Computed values

compound  space group  case  method  remark  result
orthorhombic AlGa5P4Sb2  Pmm2, No. 25  Ge-for-P substitution (next to 4 Ga), 1 of 8 replaced  r2SCAN  -  unit-cell edge length a 4.004 angstrom; unit-cell parameter b 12.13 angstrom; c-axis length 5.713 angstrom; average distance from the dopant site to its 4 nearest neighbors 2.430 angstrom; change in cell volume per atom 0.940 %
tetragonal Al2Cu2Co  I4mm, No. 107  (110) surface plane, 8.4 Å thick  r2SCAN  -  surface formation energy 1.42 J/m²
trigonal BiKS2  P-3m1, No. 164  (10-10) surface plane, 10.5 Å thick  PBEsol  -  IP 4.99 eV
orthorhombic SnVS3Se  Ima2, No. 46  -  PBEsol+DMFT  -  largest lasting magnetic moment of any d shell in the paramagnetic regime 0.977 Bohr magnetons; highest instantaneous on-site magnetic moment of the d electrons 1.946 Bohr magnetons; mass enhancement m*/m 1.934
CuAlSnSe4  I-4  Br substituting for Se, 1 in 20  PBEsol  -  cell spin magnetic moment 0.926 Bohr magnetons; maximum atom-resolved spin moment 0.141 Bohr magnetons
Hf6NO  R-3  (11-20) surface, 11.0 Å film  HISS  doubtful: it includes the strain energy of another functional's geometry  surface formation energy 2.85 J/m²
monoclinic LaSbP2  Cm, No. 8  (010) surface plane, 7.9 Å thick  SevenNet-0 (machine-learned potential)  doubtful: the cells may differ in a second way, such as a distortion that only some of them made, so their differences needn't come from the stated change  surface formation energy 0.67 J/m²
tetragonal ordered Cd0.4Hg0.4Zn0.2Te  I-4m2, No. 119  -  r2SCAN  -  unit-cell edge length a 4.570 angstrom; c-axis length 32.51 angstrom
Pd6CuGa  P4/mmm  neutral Pd vacancy (site 1 of 2), 32-atom cell  r2SCAN+SOC  -  electronic DOS in a window of about ±0.4 eV centered on the Fermi energy 0.821 states/eV per atom
rhombohedral HoLiSe2  R-3m, No. 166  (11-20) surface plane, 4.0 Å thick  HSE06  -  net magnetization 1.00 μB per atom
monoclinic Pd8MnV2  C2/m, No. 12  -  HSE06  -  electronic DOS in a window of about ±0.4 eV centered on the Fermi energy 0.388 states/eV per atom; degree of spin polarisation around EF 21.04 %; maximum atom-resolved spin moment 4.502 Bohr magnetons
orthorhombic ZnPtSc  Cmcm, No. 63  neutral Zn vacancy, relative to the pure elements, supercell of 36 atoms  PBEsol  -  E_f 1.54 eV